gas-phase dissociative electron attachment e⁻ + BMe2(Me-amd) → BMe(Me-amd) + CH3⁻, Me-amd: N,N'-dimethylacetamidinato
functional: PBE0-D3(BJ)//ωB97X-D3(BJ)
remark: not checked against measurements
thermochemical threshold energy at 0 K: 3.39 eV

gas-phase dissociative ionization e⁻ + Ni(CO)2(CNMe) → Ni(CO)(CNMe) + CO⁺ + 2 e⁻, CNMe: methyl isocyanide
functional: CCSD(T)//ωB97X-D3(BJ)
remark: not checked against measurements; some of this molecule's thresholds have a large triples correction
thermochemical threshold energy at 0 K: 15.36 eV

gas-phase dissociative electron attachment e⁻ + Hf(SiCl3)(NMe2)3 → Hf(NMe2)3 + SiCl3⁻
functional: ωB97M-V//ωB97X-D3(BJ)
remark: not checked against measurements
thermochemical threshold energy at 0 K: 0.64 eV

gas-phase dissociative ionization e⁻ + InCl(NMe2)2 → InCl(NMe2) + NMe2⁺ (rearranged) + 2 e⁻
functional: r²SCAN-D4//ωB97X-D3(BJ)
remark: not checked against measurements
thermochemical threshold energy at 0 K: 7.83 eV

gas-phase Fe(CO)2⁺ production via e⁻ + Fe(CO)2(NO) → Fe(CO)2⁺ + NO + 2e⁻
functional: CCSD(T)//ωB97X-D3(BJ)
remark: not checked against measurements; a large triples correction
thermochemical threshold energy at 0 K: 8.68 eV

gas-phase ion-pair formation e⁻ + BMe3(thf) → BMe2(thf)⁺ + CH3⁻ + e⁻, thf: tetrahydrofuran
functional: ωB97M-V//ωB97X-D3(BJ)
remark: not checked against measurements
thermochemical threshold energy at 0 K: 7.98 eV

dissociative electron capture by gaseous TeH(NiPr2) to give Te(NiPr2)⁻ and atomic hydrogen
functional: CCSD(T)//ωB97X-D3(BJ)
remark: not checked against measurements
thermochemical threshold energy at 0 K: 0.89 eV

gas-phase electron-impact process LaCl3·thf + e⁻ → LaCl3 + thf⁺ + 2 e⁻, thf: tetrahydrofuran
functional: r²SCAN-D4//ωB97X-D3(BJ)
remark: not checked against measurements
thermochemical threshold energy at 0 K: 10.23 eV